MACE-MPA-0 (machine-learned potential) run on 3C-germanium carbide finished: bulk modulus = 181 GPa